bixbyite In2O3, vanadium substituting for indium, charge 0, spin 1, on the In site with 6 O at a mean 2.19 Å, about C2 symmetry, nucleus: In with 6 O at 2.13 to 2.24 Å, 3.82 Å from the atom with the most spin, mean of 2 alike
functional: DFT-HSE06
quadrupole coupling eQVzz/h of ¹¹⁵In: 140 MHz
field-gradient asymmetry η: 0.77
net spin on the atom (in its Voronoi cell): 0.001 electrons
net s spin on the atom (in its PAW sphere): 0.001 electrons
net p spin on the atom (in its PAW sphere): 0.001 electrons

InGaZnO4 [P2/m], Hf on In's site next to Zn on Ga's site, Ga and Zn ordered in rows, charge +1, spin 1/2, on the In site with 6 O at a mean 2.19 Å, about Cs symmetry, nucleus: In with 6 O at 2.15 to 2.25 Å, 3.14 Å from the atom with the most spin
functional: r2SCAN on HSE06 geometries
quadrupole coupling eQVzz/h of ¹¹⁵In: 180 MHz
net spin on the atom (in its Voronoi cell): -0.002 electrons